Simulation summary

## marcasite-type RuAs2 [Pnnm], (010) surface, 6.2 Å film
DFT (PBE) results
remark: doubtful: it includes the strain energy of another functional's geometry
E_surf: 1.24 J/m^2

## CrB-type nickel monoboride, (0 0 1) surface plane, 7.4-Å-thick slab
MACE-MPA-0 (machine-learned potential) results
E_surf: 2.82 J/m^2

## YSc2InN4 [I-4m2], (1 0 0) surface plane, 6.9-Å-thick slab
CHGNet 0.3.0+D3(BJ) (machine-learned potential) results
E_surf: 0.92 J/m^2

## wurtzite gallium mononitride, (10-10) surface plane, 5.6-Å-thick slab
PET-OMAD-S (machine-learned potential) results
E_surf: 1.58 J/m^2

## rock-salt yttrium monoselenide, (0 0 1) surface plane, 17.1-Å-thick slab
DFT (PBE) results
remark: doubtful: it includes the strain energy of another functional's geometry
E_surf: 0.39 J/m^2

## CdSnPAs [R3m], (11-20) surface plane, 6.4-Å-thick slab
PET-OMat-S (machine-learned potential) results
E_surf: 0.40 J/m^2

## Ni2GeSi [P21/m], (001) surface, 11.3 Å film
DFT (PBE) results
remark: doubtful: it includes the strain energy of another functional's geometry
E_surf: 1.44 J/m^2

## CdSnSbBi [R3m], (11-20) surface plane, 9.4-Å-thick slab
DFT (PBEsol) results
E_surf: 0.40 J/m^2

## Ga3As2Sb [I-4m2], (1 0 0) surface plane, 4.1-Å-thick slab
PBE+D3(BJ) results
remark: doubtful: it includes the strain energy of another functional's geometry
E_surf: 0.63 J/m^2

## hcp Pt [P63/mmc], (10-10) surface, 4.8 Å film
DFT (PBE) results
E_surf: 1.33 J/m^2
lab value: Pt (phase not stated): mean surface energy 2.28 J/m² (at melting point)

## Li2Mg [Cmcm], (1 0 0) surface plane, 12.2-Å-thick slab
PBE+D3(BJ) results
remark: doubtful: it includes the strain energy of another functional's geometry
E_surf: 0.80 J/m^2

## bcc Fe [Im-3m], (111) surface, 7.4 Å film
DFT (PBEsol) results
remark: doubtful: it includes the strain energy of another functional's geometry
E_surf: 3.10 J/m^2
lab value: Fe (Im-3m): mean surface energy 2 J/m² (rounded value)

## MnFeB8 [P2/m], (1 1 0) surface plane, 10.0-Å-thick slab
DFT (LDA) results
remark: doubtful: it includes the strain energy of another functional's geometry
E_surf: 2.03 J/m^2

## MoAlB MAB phase [Cmcm], (001) surface, 6.2 Å film
DFT (LDA) results
remark: doubtful: it includes the strain energy of another functional's geometry
E_surf: 3.16 J/m^2

## CoNiCu [I4mm], (1 1 0) surface plane, 5.3-Å-thick slab
DFT (PBE) results
E_surf: 2.06 J/m^2

## boron subphosphide (B6P) [R-3m], (10-11) surface plane, 9.5-Å-thick slab
r2SCAN+D3(BJ) results
remark: doubtful: it includes the strain energy of another functional's geometry
E_surf: 3.72 J/m^2